Formula, Case, Method, Remark, Result
gas-phase reaction CH3CH2OH + Si(O)(OSiH3)3 → CH2CH2OH + Si(OH)(OSiH3)3, "second reactant: a molecular model of a non-bridging oxygen, which is an Si-O radical; surface modeled: silica", ωB97M-V//ωB97X-D3(BJ), not checked against measurements, "activation enthalpy at 298 K (from separated reactants, doublet path) -24.1 kJ/mol"
"SiOCH, modeled as methylated amorphous SiO2 with 2.8 Si-CH3 and 1.4 OH per nm²", "reaction BuCCH → C6H9* + H* (by C-H scission, opening one of the surface's Si-O bonds; BuCCH = 1-hexyne), 1.45 nm² cell, gas at 10 Pa", transition-state theory on HSE06-D3(BJ)//r²SCAN+rVV10, "r2SCAN+rVV10 missed its lab check on sticking probabilities; one patch of a glass that a learned potential made; the product can fall back, so it assumes a further step that takes 1 s; the slab may have a lower form; with estimated vibrations", "log10 of the net rate per site in s⁻¹, ignoring competing reactions (150 °C) -20.3; log10 of the net rate per site in s⁻¹, ignoring competing reactions (250 °C) -16.7; log10 of the net rate per site in s⁻¹, ignoring competing reactions (350 °C) -14.1; log10 of the net rate per site in s⁻¹, ignoring competing reactions (450 °C) -12.6"